Computed values

YTeI, 2D form, keeping the BiTeI lattice
functional: PW91
direction-averaged hole mass m_h (harmonic mean): 0.614 m₀

ordered W₀.₅Mo₀.₅O₃ in Amm2
functional: LDA
remark: doubtful
direction-averaged hole mass m_h (harmonic mean): 1.520 m₀

CuSe₂NbO₇ in Cmcm
functional: LDA
direction-averaged hole mass m_h (harmonic mean): 2.415 m₀

monoclinic lithium metaborate, under uniaxial strain of -2.25% in the [001] direction
functional: revTPSS
remark: doubtful
direction-averaged hole mass m_h (harmonic mean): 2.018 m₀

In₂GaP₃ in I4̄m2, (110)-plane biaxial strain: -1%
functional: WC
direction-averaged hole mass m_h (harmonic mean): 0.147 m₀

ordered W₀.₂₅Mo₀.₇₅Te₂ in Pmm2, (010)-plane biaxial strain: +1.6%
functional: r²SCAN+rVV10
direction-averaged hole mass m_h (harmonic mean): 1.194 m₀

BaPbTi₂O₆ in Amm2
functional: r2SCAN
remark: doubtful
direction-averaged hole mass m_h (harmonic mean): 1.286 m₀

ordered InSe₀.₅S₀.₅ in P3̄m1
functional: LDA
direction-averaged hole mass m_h (harmonic mean): 0.119 m₀